DFT results

[r2SCAN+rVV10] orthorhombic Sb2Se3 [Pnma], (101) surface, ending in Se over Se, from the bulk band edges: EA = 4.7 eV [lab value: Sb2Se3 (Pnma): electron affinity = 4.15 eV]
[HSE06 hybrid DFT] Rb2Ag(SCN)3 [P21/c], (010) slab, Rb termination above N, from the bulk band edges: EA = 0.9 eV
[HSE06 hybrid DFT] Rb2In3 [I4/mmm], (102) slab, RbIn2 termination above Rb2In2, from the bulk band edges: EA = 1.6 eV
[HSE06 hybrid DFT] AgSc(SO4)2 [C2/m], (10-1) slab, 2 O termination above 2 O and S, from the bulk band edges: EA = 2.6 eV
[r2SCAN+rVV10] zinc phosphorus trisulfide [C2/m], (001) slab, 3 S termination above P, from the bulk band edges: EA = 3.8 eV
[r2SCAN meta-GGA] La2Al4O9 [Pbam], (100) slab, La (out of LaAlO2) termination above AlO2 (out of LaAlO2) and 2 O, from the bulk band edges: EA = -1.3 eV
[r2SCAN meta-GGA] LaAl3O6 [C2/c], (110) slab, 2 O termination above Al, from the bulk band edges: EA = 2.8 eV
[HSE06 hybrid DFT] KNaTeO3·3H2O [P31c], (11-20) slab, H (out of OH) termination above O2H (out of O3H), H and O, from the bulk band edges: EA = 0.6 eV
[r2SCAN meta-GGA] Be2Sn2AsP3 [C2], (100) surface, ending in half a plane of AsP over BeSn, from the bulk band edges: EA = 4.3 eV
[HSE06 hybrid DFT] CoB4O7 [Cmcm], (001) surface, ending in half a plane of O over half a plane of B, half a plane of O and CoB2O3, from the bulk band edges: EA = 2.4 eV
[HSE06 hybrid DFT] Mg2NF [I41/amd], (101) slab, F termination above Mg, from the bulk band edges: EA = 0.7 eV
[r2SCAN+rVV10] ScSiTe3 [P-31m], (0001) slab, 3 Te termination above Si, from the bulk band edges: EA = 4.8 eV
[HSE06 hybrid DFT] Se2S [C2], (100) slab, Se termination above S, from the bulk band edges: EA = 3.5 eV
[HSE06 hybrid DFT] Ba3In4O9 [R32], (02-27) surface, ending in BaIn2O3 (out of Ba3In4O7) over O, from the bulk band edges: EA = 2.4 eV
[r2SCAN meta-GGA] Ca2AlSbO6 [P21/c], (010) surface, ending in 2 O over Ca, from the bulk band edges: EA = 3.0 eV
[r2SCAN meta-GGA] GaAl3P4 [P-43m], (100) surface, ending in Al (out of GaAl) over 2 P, from the bulk band edges: EA = 3.6 eV